Computed values

orthorhombic FePa<sub>2</sub>Th (space group Cmcm) by r2SCAN → Th 6d partial density of states at the Fermi level per eV per Th atom 0.52, Th 5f partial density of states at the Fermi level per eV per Th atom 0.27, Pa 6d partial density of states at the Fermi level per eV per Pa atom 0.52, Pa 5f partial density of states at the Fermi level per eV per Pa atom 1.01, Fe 3d partial density of states at the Fermi level per eV per Fe atom 0.40
Ca2Cu5Ga5 (space group Pmmm) by r2SCAN → imaginary part of the interband dielectric function at 3 eV 10, imaginary part of the interband dielectric function at 5 eV 6.8
Sr2Zn4InSi3 (space group P-4m2) by r2SCAN → electric field gradient V<sub>zz</sub> at Sr 2.75 ×10²¹ V/m², η<sub>Q</sub>(Sr) 0.43, absolute value of eQV_zz/h at the strontium nucleus 20.3 MHz, highest pure quadrupole resonance frequency of strontium 3.33 MHz, electric field gradient V<sub>zz</sub> at In -17.1 ×10²¹ V/m², η<sub>Q</sub>(In) 0.00
Cs2Ag2HfS4 (space group C222) by r²SCAN+rVV10 → energy offset between the first and second valence bands 0.18 eV
Sr3Ir2O7 (space group I4/mmm) by r2SCAN → ω<sub>p</sub> 2.81 eV, rms Fermi velocity ⟨v_F²⟩^(1/2) 3.35 ×10⁵ m/s, electrical resistivity times electron MFP 21.9 ×10⁻¹⁶ Ω m², min. plasma freq. 0.20 eV, largest principal value of ω<sub>p</sub> 3.44 eV, ρλ product along the best axis 14.6 ×10⁻¹⁶ Ω m²
HgSbAs (space group R3m) by r²SCAN+rVV10 → shear modulus μ 10.3 GPa, elastic modulus 26.3 GPa, lateral contraction ratio ν 0.27, ρ<sub>calc</sub> 7.66 g/cm³, K 12.3 GPa, universal anisotropy index A^U 3.4
monoclinic PbLiSbS<sub>3</sub> (space group P2<sub>1</sub>/m) by r²SCAN shifted to the HSE06 gap → n(589 nm) at 33° from c 3.44, RI at 589 nm (vibration direction 21° from a) 4.02, index of refraction for b-polarized light (589 nm) 4.66
triclinic Mg<sub>2</sub>Li<sub>2</sub>Si<sub>4</sub>O<sub>11</sub> (space group P-1) by HSE06 → computed energy gap 6.96 eV
NiRhIr (space group C2/m) by r²SCAN+SOC → magnetocrystalline anisotropy coefficient 1.15 MJ/m³, magnetic anisotropy energy (MAE) 0.14 meV per magnetic atom, magnetic anisotropy field H<sub>K</sub> 9.3 T, κ (magnetic hardness) 3.89, upper limit of the energy product 19 kJ/m³, spin-only saturation magnetization μ₀M_s 0.31 T
monoclinic BiErCl<sub>6</sub> (space group C2) by r²SCAN+rVV10 → electric field gradient V<sub>zz</sub> at Bi 3.80 ×10²¹ V/m², η<sub>Q</sub>(Bi) 0.42, absolute value of eQV_zz/h at the bismuth nucleus 38.7 MHz, highest pure quadrupole resonance frequency of bismuth 6.37 MHz
tetragonal RuPtO<sub>4</sub> (space group I4<sub>1</sub>md) by r2SCAN → electric field gradient V<sub>zz</sub> at Ru 12.3 ×10²¹ V/m², η<sub>Q</sub>(Ru) 0.48, absolute value of eQV_zz/h at the ruthenium nucleus 137 MHz, highest pure quadrupole resonance frequency of ruthenium 39.4 MHz
cubic Ni<sub>2</sub>Cr<sub>3</sub>N (space group P4<sub>1</sub>32) by r2SCAN → C<sub>11</sub> 276 GPa, C<sub>12</sub> 94.7 GPa, C<sub>44</sub> 121 GPa